Calculated properties

## GaMoB [Cmcm]
r2SCAN results
formation energy: -0.32 eV per atom

## VCu2Bi [P42/mmc]
r2SCAN+rVV10 results
magnetization M: 0.00 μB per atom

## VMo3N4 [P63mc]
r2SCAN results
formation energy: -0.68 eV per atom

## Ba2Mn2O5 [C2]
r2SCAN results
maximum altermagnetic spin splitting: 0.15 eV
avg. altermagnetic splitting ΔE_avg: 0.033 eV
stabilization energy of the best altermagnetic state over the best non-altermagnetic state: 3.1 meV per magnetic atom

## WSnO5 [P1]
r2SCAN+rVV10 results
theoretical density: 7.61 g/cm3
atomisation energy per atom: 5.86 eV per atom

## 3R-ZrCl2 [R3m], (0001) surface
r2SCAN results
specific surface energy: 0.03 J m-2

## Ti4CuLa2O12 [Cmmm]
HSE06 results
cell volume per atom: 11.6 Å³/atom

## CrSeI [Pmmn]
r2SCAN+rVV10 results
remark: the magnetic order is undecided
highest magnetic moment on any atom: 2.94 μB
saturation magnetization: 0.43 T
magnetic energy difference ΔE = E_other − EFM (lowest-energy other order): 0.0 meV per magnetic atom